Calculated properties

Sc2ZrZn (space group Imm2) was studied in r2SCAN, where its colour parameter L* equals 79, its color coordinate a* equals 0.00, its CIE b* equals -1 and its C* equals 1. Within r2SCAN+rVV10, BiSe3Sn2Y6 (space group #12) is found to have a colour parameter L* of 68, a color coordinate a* of 0.00, a CIE b* of 0.00 and a C* of 0.00. Within r2SCAN, InLa4Pd12 (space group #229) is found to have a colour parameter L* of 74, a color coordinate a* of 1, a CIE b* of -3 and a C* of 3. Within r2SCAN, Ag4MgPd5 (space group #123) is found to have a colour parameter L* of 82, a color coordinate a* of -1, a CIE b* of 6 and a C* of 6. Within r2SCAN, InMg4Ni (space group #15) is found to have a colour parameter L* of 87, a color coordinate a* of 0.00, a CIE b* of -2 and a C* of 2. Ag6AlSr12 (space group #204) was studied in r2SCAN, where its colour parameter L* equals 81, its color coordinate a* equals 1, its CIE b* equals 2 and its C* equals 2. Within r2SCAN, Ge2Ir2La (space group #139) is found to have a colour parameter L* of 72, a color coordinate a* of 3, a CIE b* of -1 and a C* of 3. SrAg9Zn3 (space group C2/m) was studied in r2SCAN, where its colour parameter L* equals 92, its color coordinate a* equals -1, its CIE b* equals 4 and its C* equals 4. Cu2Ga5Sr (space group #71) was studied in r2SCAN, where its colour parameter L* equals 87, its color coordinate a* equals -1, its CIE b* equals 0.00 and its C* equals 1. ScPd2Si2 (space group I4/mmm) was studied in r2SCAN, where its colour parameter L* equals 78, its color coordinate a* equals -2, its CIE b* equals 12 and its C* equals 13. SnTeY2 (space group #166) was studied in r2SCAN+rVV10, where its colour parameter L* equals 68, its color coordinate a* equals 0.00, its CIE b* equals 3 and its C* equals 3. Within r2SCAN, InPd6Zn (space group #123) is found to have a colour parameter L* of 84, a color coordinate a* of -1, a CIE b* of 5 and a C* of 5. Ti2Ni2CuAl5 (space group P4/mbm) was studied in r2SCAN, where its colour parameter L* equals 79, its color coordinate a* equals 3, its CIE b* equals 9 and its C* equals 9. Within r2SCAN, MgNi9Ge2 (space group P4/mmm) is found to have a colour parameter L* of 85, a color coordinate a* of -2, a CIE b* of 4 and a C* of 5. IrNiSnZr (space group #216) was studied in r2SCAN, where its colour parameter L* equals 73, its color coordinate a* equals 3, its CIE b* equals 3 and its C* equals 4. Within r2SCAN, Hg3La (space group #194) is found to have a colour parameter L* of 77, a color coordinate a* of 10, a CIE b* of 9 and a C* of 13.